Computed values

tetragonal NaZn2Al2 (I4/mmm, no. 139); DFT-PBE (remark: doubtful: it includes the strain energy of another functional's geometry); E_f: 0.10 eV per atom
TiMoN2 (Pmm2); DFT (LDA); E_f: -1.52 eV per atom
cubic Hg3Sb2 (Pn-3m, no. 224); PET-OMat-S (machine-learned potential); E_f: 0.20 eV per atom
orthorhombic Ta5CrC6 (Cmmm, no. 65); MACE-MPA-0 (machine-learned potential); E_f: -0.52 eV per atom
orthorhombic NaScZr2O6 (Pmm2, no. 25); DFT-PBEsol; E_f: -3.08 eV per atom
cubic perovskite lanthanum aluminate; DFT-PBE (remark: doubtful: it includes the strain energy of another functional's geometry); E_f: -3.35 eV per atom [observed: La2Al2O6 (R-3c): formation enthalpy = -3588 kJ/mol, or -3.7185 eV/atom (298 K)]
hexagonal InB3N4 (P-6m2, no. 187); PET-OMat-S (machine-learned potential) (remark: doubtful: it includes the strain energy of another functional's geometry); E_f: 0.79 eV per atom
monoclinic ZrGeSiO6 (P2, no. 3); DFT-PBE; E_f: -2.48 eV per atom